First-principles data

a mean-field microkinetic model on optB88-vdW//rev-vdW-DF2 (worse than guessing on published processes) gives Mo(110) surface under thermal ALD of Mo with MoOCl3, O2 and CH3OH supplied in turn (doses: 10 Pa for 2 s then 100 Pa for 10 s then 100 Pa for 10 s, with 5 s purges) (remark: this model missed its lab check; saturation is unsure, as dense layers rebuild the surface; no growth of Mo, with solid MoO2 favoured; that may be false, as this functional puts deposition too far uphill) a net per-cycle Mo growth at 200 °C of 0.00 atoms/nm², a net per-cycle Mo growth at 300 °C of 0.00 atoms/nm² and a net per-cycle Mo growth at 400 °C of 0.00 atoms/nm².
a mean-field microkinetic model on RPBE//rev-vdW-DF2 (worse than guessing on published processes) gives thermal ALD of MoSi2 on Si-terminated tetragonal MoSi2(112) using MoCl5, SiHCl3 and H2 in sequence (doses: 10 Pa for 2 s then 100 Pa for 10 s then 100 Pa for 10 s, with 5 s purges) (remark: this model missed its lab check; some by-products' volatility is assumed; saturation is unsure, as dense layers rebuild the surface; no growth of MoSi2, with solid MoCl2 favoured; that may be false, as this functional puts deposition too far uphill) a net per-cycle Mo growth at 100 °C of -0.019 atoms/nm² and a net per-cycle Si growth at 100 °C of -0.038 atoms/nm².
a mean-field microkinetic model on optB88-vdW//rev-vdW-DF2 (worse than guessing on published processes) gives the thermal ALD cycle Mo(CO)6 → purge → SiH3N(CH3)2 → purge for Mo3Si on the Si-terminated (110) surface of Mo3Si (doses: 10 Pa for 2 s then 100 Pa for 10 s, with 5 s purges) (remark: this model missed its lab check; growth from the precursor alone may be false; the model has no sink for the precursor's carbon, so any that stays limits growth; saturation is unsure, as dense layers rebuild the surface; no growth of Mo3Si, with solid C favoured; that may be false, as this functional puts deposition too far uphill) a net per-cycle Mo growth at 400 °C of 0.00 atoms/nm² and a net per-cycle Si growth at 400 °C of 0.00 atoms/nm².